Crystal, Symmetry, System, Functional, Remark, Result, experimental value
MgBeSe2, I-42d, temperature: 300, DFT-HSE06, -, "lattice thermal conductivity along the most conductive direction at 300 K from the Boltzmann transport equation with HSE06 20.11 W/m-K; isotopically pure mean κL at 300 K (HSE06, BTE) 21.15 W/m-K; 4-phonon scattering normalised by total scattering for heat-transporting modes at 300 K (phonon Boltzmann equation, HSE06 hybrid DFT) 7.3 %; cutoff MFP giving half of the total lattice thermal conductivity at 300 K by the BTE with the HSE06 hybrid functional 122.8 nm; κ_lat (a axis, 300 K, HSE06 BTE) 20.11 W/m-K; b-axis lattice thermal conductivity at 300 K (HSE06, phonon BTE) 20.11 W/m-K", -
EuBaF4, "R-3m, no. 166", -, DFT-HSE06, -, calculated band gap Eg 2.59 eV, -
IrInS3, "I4_1/amd, no. 141", -, r²SCAN+rVV10, -, net magnetic moment μ 0.00 μB per atom, -
Cr5O12, Pbcn, -, r²SCAN+U, -, net magnetic moment μ 0.00 μB per atom, -
Ga3Cu6Co, "P4/mmm, no. 123", -, DFT-r2SCAN, -, formation energy per atom -0.06 eV per atom, -
PdBa4As2, "Cc, no. 9", (11-2) surface plane, r²SCAN+rVV10, may be polar, E_surf 0.68 J m-2, -
SnRh, "P6/mmm, no. 191", -, DFT-PBEsol, -, net magnetic moment μ 0.00 μB per atom, -
Al3BC, "P6_3/mmc, no. 194", -, DFT-r2SCAN, -, calculated band gap Eg 0.00 eV, -
MnMgGe, "P4/nmm, no. 129", (001) surface plane, DFT-r2SCAN, -, E_surf 0.82 J m-2, -
Al6Ba3Si2O16, "P1, no. 1", -, DFT-HSE06, -, calculated band gap Eg 5.90 eV, -
Sc3C4, P2/c, -, DFT-r2SCAN, -, net magnetic moment μ 0.00 μB per atom, -
Ru2RbO6, "Fd-3m, no. 227", -, DFT-r2SCAN, -, net magnetic moment μ 0.00 μB per atom, -
SnNi2As, "Pmmn, no. 59", -, DFT-r2SCAN, -, density 8.38 g/cm³; energy relative to competing phases -26 meV/atom; cohesive energy per atom 4.14 eV per atom; N(EF) 0.62 per eV per atom, -
WO2, "Pnma, no. 62", "temperature: 300, grain: 50", "Boltzmann equation in PET-MAD, on a structure that the potential relaxed and DFT didn't", -, "average lattice thermal conductivity at 300 K from the Boltzmann transport equation with a machine-learned potential 22.57 W/m-K; κL along the highest-κL direction (BTE, MLIP, 300 K) 25.33 W/m-K; lattice thermal conductivity along the least conductive direction at 300 K (BTE, machine-learned potential) 18.73 W/m-K; anisotropy factor κ_lat(max)/κ_lat(min) at T = 300 K from the BTE with MLIP force constants 1.35; average lattice thermal conductivity without isotope scattering at 300 K from the Boltzmann transport equation with a machine-learned interatomic potential 22.82 W/m-K; avg. phonon linewidth/frequency (300 K, BTE, ML potential) 0.54 %", -
hexagonal Dy2O3, -, -, DFT-r2SCAN, -, bulk elastic modulus 158 GPa, "Dy2O3 (Mn2O3 type, Ia-3): bulk modulus = 149.51 GPa (polycrystal, 298 K, isothermal, resonance)"
Ga4HgP4Se, "R3m, no. 160", (11-20) surface plane, DFT-r2SCAN, -, E_vac − E_VBM 5.51 eV, -
Hf2SiN4, "Fd-3m, no. 227", -, DFT-r2SCAN, -, V/N 11.5 Å3/atom, -
Hg2O, "P3_121, no. 152", -, r²SCAN+D4, -, formation energy per atom -0.28 eV per atom, -
Cu3Ag3PbSn3Si6P12, R3m, -, DFT-r2SCAN, -, net magnetic moment μ 0.00 μB per atom, -
Re2WZrN6, "Cmcm, no. 63", -, DFT-r2SCAN, -, density 10.62 g/cm³; energy relative to competing phases -121 meV/atom; cohesive energy per atom 6.47 eV per atom, -
Ga3CaN3, "R3m, no. 160", -, DFT-r2SCAN, -, density 5.43 g/cm³; energy relative to competing phases 36 meV/atom; cohesive energy per atom 4.27 eV per atom, -
BiGeAsO6, "P312, no. 149", -, DFT-r2SCAN, -, net magnetic moment μ 0.00 μB per atom, -
InAg3Mg2, "P-3m1, no. 164", -, DFT-r2SCAN, -, charge-current spin polarization Pj (majority spin positive) 0.00 %; minimum plasma frequency over all directions 6.72 eV; intraband plasma frequency maximised over crystal directions 7.35 eV; ρλ 12.5 10⁻¹⁶ Ω m²; ρ0λ along the optimal transport axis 11.8 10⁻¹⁶ Ω m²; resistivity–mean free path product along the least favorable axis 14.3 10⁻¹⁶ Ω m², -
Be2B2O5, "C2, no. 5", temperature: 300, Boltzmann equation in r²SCAN, -, "avg. lattice thermal conductivity (LTC) at 300 K with the r2SCAN meta-GGA 59.9 W/m-K; lattice thermal conductivity along the least conductive direction at 300 K (BTE, r2SCAN) 46.44 W/m-K; anisotropy factor κ_lat(max)/κ_lat(min) at T = 300 K from the BTE with the r2SCAN meta-GGA 1.64; mean phonon Γ/ω at 300 K (r2SCAN BTE) 0.50 %; off-diagonal share of the lattice thermal conductivity at 300 K from r2SCAN Boltzmann transport 0.00 %", -
Re3Hg2O12, "P-3, no. 147", -, DFT-r2SCAN, -, calculated minimum vertical gap between the valence and conduction bands 3.34 eV, -
TaIrO4, "P-42_1m, no. 113", temperature: 300, DFT-r2SCAN, -, "highest principal lattice thermal conductivity (LTC) at 300 K from an r2SCAN phonon BTE calculation 20.00 W/m-K; average lattice thermal conductivity κL at 300 K without isotope scattering (Boltzmann transport equation, r2SCAN) 18.58 W/m-K; four-phonon (4ph) share of scattering among the phonons responsible for heat transport at 300 K from the Peierls–Boltzmann equation in r2SCAN 3.9 %; phonon mean free path at 50% cumulative lattice thermal conductivity at 300 K (BTE, r2SCAN) 78.2 nm; r2SCAN-BTE κl ∥ a at 300 K 20.00 W/m-K; component of the lattice thermal conductivity tensor along b at 300 K (DFT-r2SCAN, BTE) 20.00 W/m-K", -
Sn4Ag3Cu3Ge6P12, "R3m, no. 160", -, DFT-HSE06, -, formation energy per atom -0.07 eV per atom, -
GaBeAsTe, "Pmn2_1, no. 31", -, DFT-r2SCAN, -, electronic contribution to the dielectric constant 8.85, -
SnGeS2, "Pmc2_1, no. 26", -, r²SCAN+rVV10, -, formation energy per atom -0.39 eV per atom, -
Ge4Mo3N9, R3m, -, "r²SCAN, for the best-conducting or the mean polarisation", above a zero of ε1 at 0.66 eV that is too damped to count, lowest plasmon energy for the most conductive or the average polarisation 22.81 eV, -
LiLa3Y3Al3Se14, P1, -, evGW0, -, calculated band gap Eg 2.90 eV, -
SnHg2, "P-3m1, no. 164", (01-11) surface plane, r²SCAN+rVV10, -, E_vac − EF 4.19 eV, -